{"formula": "NH2O⁻-mediated Ge–Si bond scission in the SiGe model cluster GeH2(OH)-SiH3 in water", "case": "1 M etchant, 3 more waters treated explicitly, associative channel", "xc": "LC-ωPBE-D3(BJ)/SMD//B3LYP-D4", "remark": "this method missed its lab check; ωB97M-V's barriers for Ge and SiGe are far above those from measured etch rates", "largest free energy barrier at 25 °C measured from the reactants or any preceding minimum [kJ/mol]": 97.2, "common logarithm of the transition-state theory (TST) rate per bond per second in 1 molar etchant at 25 °C": -4.2}
{"formula": "o-HfO2", "sg": "No. 29", "case": "Ta_Hf–Sc_Hf pair, charge +1, spin 1/2, about C1 symmetry, nucleus: O with 3 Hf at 2.01 to 2.23 Å, 2.57 Å from the atom with the most spin", "xc": "r2SCAN on HSE06 geometries", "remark": "the electron may be partly the host's own; in a test radical the isotropic part was over 25% off the all-electron value", "Fermi contact hyperfine coupling a_iso of ¹⁷O [MHz]": -18.3, "electron–nuclear dipolar coupling constant T for ¹⁷O (A∥ = A_iso + 2T) [MHz]": -17.9}
{"formula": "clean (001) surface of germanium with 2×1 periodicity", "case": "reaction GeH3C4H9(g) → GeH2C4H9* + H* (dissociative adsorption) at the two atoms of one dimer (bare Ge and bare Ge), surface supercell of 2.56 nm²", "xc": "rev-vdW-DF2//r2SCAN+rVV10", "remark": "not checked against measurements", "adsorption energy before reaction (negative if bound) [eV]": -0.63, "overall reaction energy, from the separated reactants to the product [eV]": -1.58}
{"formula": "bixbyite In2O3", "sg": "No. 206", "case": "v_In–Mo_In pair, first In site 6-coordinate by O, mean 2.19 Å, second In site 6-coordinate by O, mean 2.19 Å, spin-only moments 0 μB (charge +2) and 1 μB (charge +1), charge +1 in a higher-lying local minimum", "xc": "DFT (r2SCAN)", "remark": "one charge is never the lowest (negative U); such values missed their lab check", "ΔE_rel at q = +2, initial geometry q = +1 [eV]": 0.86, "Huang–Rhys factor S for relaxation in charge state +2 from the geometry of charge state +1": 21, "effective vibrational energy ħΩ of the charge +2 state along the +2/+1 configuration coordinate [meV]": 36, "effective vibrational energy ħΩ of the charge +1 state along the +2/+1 configuration coordinate [meV]": 35}
{"formula": "β-Si3N4", "case": "Se_N, charge -2, spin 1/2, on the N site with 3 Si at a mean 1.74 Å, about C1 symmetry, nucleus: Si with 3 N at 1.79 to 1.86 Å, 1 Se at 2.36 Å and 1 Si at 2.45 Å, 2.99 Å from the atom with the most spin", "xc": "DD-PBE0 on HSE06 geometries", "remark": "this charge is never the stable one", "site spin magnetisation (Voronoi-cell integration) [electrons]": 0.104}
{"formula": "pristine (10-10) face of AlN", "case": "ordered monolayer of the carboxylic acid C19H38O2 (R-COOH → RCOO* + H*, R = octadecyl, H* on a surface anion), Γ = 3.24 molecules nm⁻², 1/cell", "xc": "rev-vdW-DF2", "remark": "not checked against measurements", "average reaction energy per adsorbate (uncoated surface and gas as reference, negative = favourable) [eV]": -5.91, "monolayer formation energy per unit area from the uncoated surface and the gas (negative if favourable) [eV/nm²]": -19.2}
{"formula": "a-InGaO (In:Ga = 3:1)", "case": "In atom (neighbours O at 2.07, 2.09, 2.11 and 2.12 Å; nearest metal In at 3.11 Å; 2.48 Å from the defect) at an O vacancy (charge +2; the missing O was bonded to 3 In; nearest metals In at 2.5 Å, In at 2.6 Å, In at 2.9 Å, Ga at 3.1 Å and In at 3.2 Å)", "xc": "LAK ΔSCF on r2SCAN geometries", "remark": "not checked against measurements; a learned potential made the glass; includes a lasting rearrangement of the glass; without the cell's charged background, about 0.2 eV higher per unit of positive charge", "ΔBE(In 3d) relative to the In mean in the defect-free film [eV]": 0.73}
{"formula": "Cl-on-Mo substitution at the tetragonal-MoSi2(110)/α-quartz-SiO2(0001) coincidence interface, O-terminated on the SiO2 side", "case": "substituting for Mo on the interface plane, one solute atom per 1.59 nm², matched at 9:7 surface cells, rotated by 19°, SiO2 strained by 4.4% and 4%", "xc": "DFT (r2SCAN)", "remark": "not checked against measurements; an idealized interface, with no sites tried inside the SiO2; the partner has distorted; an atom of the other material was displaced; the solute relaxes over 1 Å off that site", "solute segregation energy, referenced to a substitutional site in bulk MoSi2 (negative values favour segregation) [eV]": -8.07}
{"formula": "outdiffusion of phosphorus at the Al3Ti(110) surface with Al termination", "case": "1.4 P atoms/nm², from the most stable subsurface site within 2.15 Å of the surface to the most stable surface site", "xc": "BEEF-vdW on rescaled rev-vdW-DF2 geometries", "remark": "not checked against measurements; a host atom moved far off its site; metastable, as a structure with a displaced host atom lies over 1 eV lower; the saddle leads to a state with a displaced host atom; not the effective barrier, as the route passes a lower minimum that would trap the atom", "energy of the saddle point relative to the starting site, without zero-point energy [eV]": 0.19}
{"formula": "MFM capacitor at V = 0 (film: Pca21 Hf0.5Zr0.5O2 (001), both electrodes: Hf (0001))", "case": "thickness: 8 cation planes, alloy: ordered, electrodes: hcp Hf strained to the film, model: abrupt single-domain, P reference: cubic fluorite", "xc": "TASK on r2SCAN+rVV10 geometries", "remark": "the same calculation in r2SCAN+rVV10 missed its lab check; the electrode is strained by up to 5.1%; includes any change in the interface's bonding", "change in electron barrier height on polarisation reversal (pointing away from the electrode minus towards it) [eV]": -0.57}
{"formula": "NiAl (CsCl prototype) with Al replaced by Co at the Σ5 [001](210) STGB", "case": "solute coverage of 2.73 nm⁻²", "xc": "LDA + Landauer transport", "remark": "the same calculation in r2SCAN missed its lab check on pure metals' clean boundaries; what a magnetic solute adds depends strongly on the functional; the functionals differ on the solute's moment; may not be converged", "spin-up resistance-area product [fΩ m²]": 1.91, "RA of the spin-down channel alone [fΩ m²]": 2.05}
{"formula": "a-InGaO (In:Ga = 1:5)", "case": "Ga atom (bonded to 5 O at 1.84 to 2.08 Å), pristine, quenched model 7", "xc": "r2SCAN with semicore states", "remark": "such values missed their lab check; a learned potential made the glass; the sign means little, as η is near 1", "nuclear quadrupole coupling constant C_Q of ⁷¹Ga [MHz]": -23.2}
{"formula": "otherwise H-covered Si(001)-2×1", "case": "reaction Sb(CH3)3(g) → Sb(CH3)2* + CH3* (dissociative adsorption) at the two atoms of one dimer (bare Si and bare Si), 2.36 nm² cell", "xc": "HSE06-D3(BJ)//r2SCAN+rVV10 with a ωB97M-V cluster correction", "remark": "r2SCAN+rVV10 missed its lab check on barriers", "forward barrier from the adsorbed state [eV]": 1.50, "transition-state energy relative to the separated reactants [eV]": -0.10, "reverse barrier height [eV]": 3.06}
{"formula": "N2O* → N2* + O* on Ru(0001) already carrying 9.8 × 10¹⁴ CO/cm²", "case": "A = 1.02 nm²", "xc": "RPBE//rev-vdW-DF2", "reverse Ea relative to isolated adsorbed products [eV]": 3.27, "apparent activation energy relative to the gas-phase reactant [eV]": 1.10, "coverage-induced shift of the transition-state energy from its clean-surface value, both relative to the gas phase [eV]": 1.22}
{"formula": "gaseous VI3", "case": "name: vanadium triiodide", "xc": "binary-encounter-Bethe (BEB) theory on G0W0 levels//ωB97X-D3(BJ)", "remark": "not checked against measurements", "⟨σ_ion v⟩ for Maxwellian electrons at kT_e = 2 eV [m³/s]": 1e-15, "⟨σ_ion v⟩ for Maxwellian electrons at kT_e = 3 eV [m³/s]": 7.4e-15, "⟨σ_ion v⟩ for Maxwellian electrons at kT_e = 5 eV [m³/s]": 4.1e-14, "⟨σ_ion v⟩ for Maxwellian electrons at kT_e = 10 eV [m³/s]": 1.8e-13}
{"formula": "beta-Ga2O3", "sg": "No. 12", "case": "Pd_Ga, charge -1, spin 1, on the Ga site with 6 O at a mean 2.00 Å, about Cs symmetry, nucleus: O with 2 Ga at 1.79 Å and 1 Pd at 2.12 Å, 2.12 Å from the atom with the most spin", "xc": "r2SCAN on HSE06 geometries", "electric quadrupole interaction constant eQV_zz/h of O-17 [MHz]": 6.56, "site spin magnetisation (Voronoi-cell integration) [electrons]": 0.075}
{"formula": "SiCl4(ads) → SiCl3(ads) + Cl(ads) on Si-terminated NbSi2(10-12), CH3-precovered at 6.5 nm⁻²", "case": "A = 1.53 nm²", "xc": "rev-vdW-DF2", "remark": "the barrier may be too high, as the path starts above the reactants' lowest state; the surface itself rearranges; may include a further rebuilding of the surface; the barrier may be too low, as DFT didn't follow the whole path", "transition-state Si–Cl bond length for the bond being broken [Å]": 2.57, "magnitude of the imaginary frequency at the transition state in the rigid-slab approximation [cm-1]": 125, "net charge on the adsorbate at the saddle point (Bader partitioning) [e]": -0.78, "E_ZPE(TS) − E_ZPE(IS) [eV]": -0.06}
{"formula": "hydroxylated (0001) surface of wurtzite ZnO with 5.6 bridging OH groups per nm²", "case": "C atom (in C4H10AlO; bonded to 3 H and Al) of the adsorbed product of the step O-H* + AlMe2(OiPr) → O-AlMe(OiPr)* + CH4, θ = 0.92 nm⁻²", "xc": "PBEsol ΔSCF on r2SCAN+rVV10 geometries", "remark": "not checked against measurements; the slab has an unscreened polarization field; the product may have lower forms", "C 1s binding energy shift relative to C bonded to 3 H and Al in gas-phase AlMe2(OiPr) [eV]": -2.85}
{"formula": "H3PO4 attack on a Zn(OH)(H2O)2-TeH cluster representing ZnTe with Zn–Te bond rupture in aqueous medium", "case": "pathway with the entering group first bound to the metal, at 1 M etchant with 3 more explicit waters", "xc": "ωB97M-V/C-PCM//B3LYP-D4", "remark": "this method missed its lab check; the change with temperature is unreliable; the metal has fewer neighbors than in many solids, so may react far more easily than its film; the metal may hold too few waters; ωB97M-V's barriers on metals are below measured ones", "common logarithm of the transition-state theory (TST) rate per bond per second in 1 molar etchant at 80 °C": 5.2, "common logarithm of the transition-state theory (TST) rate per bond per second in 1 molar etchant at 160 °C": 6.6}
{"formula": "single Ni atom adsorbed at the B step edge (triangular microfacet) of Rh(111)", "xc": "transition-state theory on r2SCAN+rVV10 with PBEsol's prefactor", "remark": "this method missed its lab check on barriers; the slab's magnetism may be an artefact", "downhill hop rate across the step edge, per path, 25 °C [s⁻¹]": 30, "downhill hop rate across the step edge, per path, 100 °C [s⁻¹]": 4600, "downhill hop rate across the step edge, per path, 250 °C [s⁻¹]": 1.4e+06, "downhill hop rate across the step edge, per path, 400 °C [s⁻¹]": 3.4e+07}
{"formula": "HfO2/SiO2 on Si(001)", "case": "Si atom (bonded to 4 Si at 2.34 to 2.38 Å; 2.7 Å from the defect's centre; 1.8 Å into the Si from the Si/SiO2 interface at the channel's upper face) at interstitial H (charge -1; 0.9 Å into the Si from the Si/SiO2 interface at the channel's upper face) in a stack", "xc": "r2SCAN ΔSCF on HSE06 geometries", "remark": "atoms' shifts narrowly missed their lab check; one small model of the interface; the frozen core made Si's shifts 12% too large in test molecules", "Si 2p binding energy shift with respect to the same atom without the defect [eV]": -0.78}
{"formula": "reactant-side complex (gas-phase ligand exchange, ReF6 + AlH(CH3)2 → ReHF5 + Al(CH3)2F)", "case": "in the doublet electronic state", "xc": "ωB97X-D3(BJ)", "aluminum–fluorine distance for the bond that the reaction forms [Å]": 2.19, "Mayer bond order of the Al–F bond formed in the reaction": 0.17}
{"formula": "wz-ZnO with Al and compensating vacancies on 4.17% and 2.08% of the cation lattice sites, respectively", "case": "fully relaxed Zn45Al2O48 supercell, one special quasi-random structure", "xc": "r2SCAN+rVV10", "average AIM (Bader) charge of Zn [e]": 1.29, "average AIM (Bader) charge of Al [e]": 2.56, "average AIM (Bader) charge of O [e]": -1.32}
{"formula": "a-GaZnO (Ga:Zn = 1:1)", "case": "O atom (bonded to 2 Ga and 1 Zn; 2.88 Å from the defect) at an O vacancy holding one H (charge -1; as H on metal; the missing O was bonded to 2 Ga and 1 Zn; nearest metals Ga at 1.2 Å, Ga at 1.8 Å, Zn at 2.1 Å, Ga at 3.4 Å and Ga at 3.7 Å)", "xc": "LAK on r2SCAN geometries", "remark": "such values missed their lab check; a learned potential made the glass; metals trap two of the electrons", "electric quadrupole coupling constant C_Q of the O-17 nucleus [MHz]": 4.44}